Computed values

We ran r2SCAN+rVV10 on polar orthorhombic (Pca21) HfO$_{2}$ with Al on 6.25% of the cation sites and Nb on 6.25% of the cation sites (zero stress, one Hf$_{28}$Al$_{2}$Nb$_{2}$O$_{64}$ SQS supercell, coherent switching path through the t-phase) (remark: the tetragonal structure is distorted) and found that its mean anion displacement relative to the cations is 0.517 angstrom and its Z* of an anion averaged over its travel is -1.95 e.

When Ce-doped polar orthorhombic HfO$_{2}$ (Pca2₁) with Ce on 6.25% of cation sites ((111)-oriented film at +2% epitaxial strain, biaxial, one Hf$_{30}$Ce$_{2}$O$_{64}$ special quasirandom structure, uniform switching through the t-phase) is calculated with r2SCAN+rVV10, the mean anion displacement relative to the cations is 0.516 angstrom and the Z* of an anion averaged over its travel is -1.92 e.

When Lu-doped wurtzite AlN with Lu on 8.33% of cation sites ((0001) epitaxial film, biaxial strain of -2%, alloy modelled by one Al$_{44}$Lu$_{4}$N$_{48}$ SQS, spatially uniform P reversal passing through hexagonal BN-like layers) is calculated with r2SCAN+rVV10, the mean anion displacement relative to the cations is 1.242 angstrom and the Z* of an anion averaged over its travel is -2.93 e.

We ran r2SCAN+rVV10 on Mg-substituted polar orthorhombic HfO$_{2}$ with Mg on 6.25% of cation sites and 3.12% of the O sites vacant to compensate it (stress-free cell, one SQS of composition Hf$_{30}$Mg$_{2}$O$_{62}$, uniform +P to -P reversal, polar ↔ spacer layers) and found that its mean anion displacement relative to the cations is 0.507 angstrom and its Z* of an anion averaged over its travel is -1.96 e.

We ran r2SCAN+rVV10 on Ba-substituted polar orthorhombic ZrO$_{2}$ with Ba on 3.12% of cation sites and 1.56% of the O sites vacant to compensate it (stress-free, single Zr$_{31}$BaO$_{63}$ special quasirandom structure, collective polarization reversal through the Pbcm intermediate with oxygen crossing the cation planes) and found that its mean anion displacement relative to the cations is 0.678 angstrom and its Z* of an anion averaged over its travel is -2.03 e.

We ran r2SCAN+rVV10 on Gd-substituted polar orthorhombic HfO$_{2}$ with Gd on 6.25% of cation sites and 1.56% of the O sites vacant to compensate it (stress-free, single Hf$_{30}$Gd$_{2}$O$_{63}$ special quasirandom structure, collective polarization reversal through the Pbcm intermediate with oxygen crossing the cation planes) and found that its mean anion displacement relative to the cations is 0.700 angstrom and its Z* of an anion averaged over its travel is -2.04 e.

We ran r2SCAN+rVV10 on Mg-substituted polar orthorhombic ZrO$_{2}$ with Mg on 3.12% of cation sites and 1.56% of the O sites vacant to compensate it (zero stress, one Zr$_{31}$MgO$_{63}$ SQS supercell, coherent switching path through the t-phase) and found that its mean anion displacement relative to the cations is 0.538 angstrom and its Z* of an anion averaged over its travel is -1.97 e.

We ran r2SCAN+rVV10 on Cd-substituted polar orthorhombic Hf$_{0.5}$Zr$_{0.5}$O$_{2}$ with Cd on 3.12% of cation sites and 1.56% of the O sites vacant to compensate it (stress-free cell, one SQS of composition Zr$_{16}$Hf$_{15}$CdO$_{63}$, uniform +P to -P reversal, polar ↔ spacer layers) and found that its mean anion displacement relative to the cations is 0.551 angstrom and its Z* of an anion averaged over its travel is -1.96 e.

When polar orthorhombic (Pca21) ZrO2 with Sc on 12.5% of the cation sites and Nb on 12.5% of the cation sites (stress-free, one quasi-random Zr24Sc4Nb4O64 cell, uniform polarization reversal with the polar and spacer layers swapping roles) is calculated with r2SCAN+rVV10, the mean anion displacement relative to the cations is 0.571 angstrom and the Z* of an anion averaged over its travel is -1.98 e.

We ran r2SCAN+rVV10 on wurtzite Al$_{0.75}$Sc$_{0.25}$N doped with Si (6.25% of cation sites), charge-compensated by cation vacancies (2.08% of cation sites) (stress-free, single Al$_{32}$Sc$_{12}$Si$_{3}$N$_{48}$ special quasirandom structure, collective polarization reversal through the hexagonal-BN-like intermediate) and found that its mean anion displacement relative to the cations is 1.080 angstrom and its Z* of an anion averaged over its travel is -3.01 e.

We ran r2SCAN+rVV10 on ZrO$_{2}$:Ge (polar orthorhombic, Pca2_1) with Ge on 3.12% of cation sites and 1.56% of O sites vacant, the vacancies uncompensated (zero stress, one Zr$_{31}$GeO$_{63}$ SQS supercell, coherent switching path through the t-phase) and found that its mean anion displacement relative to the cations is 0.508 angstrom and its Z* of an anion averaged over its travel is -2.01 e.

When Ce-substituted polar orthorhombic HfO$_{2}$ (12.5% of cation sites) with plane-by-plane dopant filling of adjacent cation planes normal to the Pca2_1 c axis (stress-free conditions, Hf$_{28}$Ce$_{4}$O$_{64}$ computational cell, concerted polarization reversal of the whole cell via the tetragonal state) is calculated with r2SCAN+rVV10, the mean anion displacement relative to the cations is 0.535 angstrom and the Z* of an anion averaged over its travel is -1.94 e.

We ran r2SCAN+rVV10 on wz-AlN:Mg,Ta with 8.33% Mg and 4.17% Ta as percentages of all cation sites (stress-free, single Al$_{42}$Mg$_{4}$Ta$_{2}$N$_{48}$ special quasirandom structure, collective polarization reversal through the hexagonal-BN-like intermediate) and found that its mean anion displacement relative to the cations is 1.167 angstrom and its Z* of an anion averaged over its travel is -2.97 e.

We ran r2SCAN+rVV10 on wurtzite GaN with Be on 12.5% of the cation sites and compensating vacancies on 4.17% of the N sites (stress-free, one quasi-random Ga42Be6N46 cell, uniform polarization reversal through the layered hexagonal structure) and found that its mean anion displacement relative to the cations is 1.261 angstrom and its Z* of an anion averaged over its travel is -2.94 e.

We ran r2SCAN+rVV10 on polar orthorhombic Hf$_{0.5}$Zr$_{0.5}$O$_{2}$ (space group Pca2₁) ((111) epitaxial film, biaxial strain of +3%, alloy modelled by one Hf$_{16}$Zr$_{16}$O$_{64}$ SQS, spatially uniform switching where the spacer layers turn polar and the polar layers turn into spacers) and found that its mean anion displacement relative to the cations is 0.492 angstrom and its Z* of an anion averaged over its travel is -1.93 e.

When Sr-substituted polar orthorhombic HfO$_{2}$ with Sr on 3.12% of cation sites and 1.56% of the O sites vacant to compensate it ((111) epitaxial film, biaxial strain of +3%, alloy modelled by one Hf$_{31}$SrO$_{63}$ SQS, spatially uniform switching where the spacer layers turn polar and the polar layers turn into spacers) is calculated with r2SCAN+rVV10, the mean anion displacement relative to the cations is 0.467 angstrom and the Z* of an anion averaged over its travel is -1.93 e.

When polar orthorhombic (Pca21) Hf0.5Zr0.5O2 with Si on 6.25% of the cation sites and uncompensated vacancies on 3.12% of the O sites (stress-free, one quasi-random Hf15Zr15Si2O62 cell, uniform polarization reversal through the tetragonal structure) is calculated with r2SCAN+rVV10 (remark: the polar phase is strongly distorted), the mean anion displacement relative to the cations is 0.436 angstrom and the Z* of an anion averaged over its travel is -1.95 e.

When polar orthorhombic (Pca21) ZrO2 with Ti on 6.25% of the cation sites (stress-free, one quasi-random Zr30Ti2O64 cell, uniform polarization reversal through the tetragonal structure) is calculated with r2SCAN+rVV10, the mean anion displacement relative to the cations is 0.562 angstrom and the Z* of an anion averaged over its travel is -1.97 e.

When polar orthorhombic ZrO$_{2}$ (space group Pca2₁) ((111)-oriented layer strained biaxially by -3%, whole-crystal polarization flip where former spacer layers turn polar and former polar layers turn into spacers) is calculated with r2SCAN+rVV10, the mean anion displacement relative to the cations is 0.620 angstrom and the Z* of an anion averaged over its travel is -1.98 e.

When Ge-doped polar orthorhombic ZrO$_{2}$ (Pca2₁) with Ge on 6.25% of cation sites ((001)-oriented film at -3% epitaxial strain, biaxial, one Zr$_{30}$Ge$_{2}$O$_{64}$ special quasirandom structure, uniform switching through the Pbcm phase, oxygen ions passing through the cation planes) is calculated with r2SCAN+rVV10, the mean anion displacement relative to the cations is 0.745 angstrom and the Z* of an anion averaged over its travel is -1.97 e.

We ran r2SCAN+rVV10 on Ti-doped polar orthorhombic ZrO$_{2}$ (Pca2₁) with Ti on 25% of cation sites (stress-free cell, one SQS of composition Zr$_{24}$Ti$_{8}$O$_{64}$, uniform +P to -P reversal, polar ↔ spacer layers) and found that its mean anion displacement relative to the cations is 0.390 angstrom and its Z* of an anion averaged over its travel is -1.92 e.

We ran r2SCAN+rVV10 on polar orthorhombic (Pca21) ZrO$_{2}$ with Ga on 6.25% of the cation sites and Ta on 6.25% of the cation sites (stress-free cell, one SQS of composition Zr$_{28}$Ga$_{2}$Ta$_{2}$O$_{64}$, uniform +P to -P reversal, polar ↔ spacer layers) and found that its mean anion displacement relative to the cations is 0.514 angstrom and its Z* of an anion averaged over its travel is -1.97 e.

We ran r2SCAN+rVV10 on Al-substituted polar orthorhombic HfO$_{2}$ with Al on 6.25% of cation sites and 1.56% of the O sites vacant to compensate it (stress-free, single Hf$_{30}$Al$_{2}$O$_{63}$ special quasirandom structure, collective polarization reversal through the Pbcm intermediate with oxygen crossing the cation planes) and found that its mean anion displacement relative to the cations is 0.743 angstrom and its Z* of an anion averaged over its travel is -2.03 e.

We ran r2SCAN+rVV10 on Al-substituted polar orthorhombic ZrO$_{2}$ with Al on 6.25% of cation sites and 1.56% of the O sites vacant to compensate it ((001) epitaxial film, biaxial strain of +1%, alloy modelled by one Zr$_{30}$Al$_{2}$O$_{63}$ SQS, spatially uniform switching where the spacer layers turn polar and the polar layers turn into spacers) and found that its mean anion displacement relative to the cations is 0.403 angstrom and its Z* of an anion averaged over its travel is -1.94 e.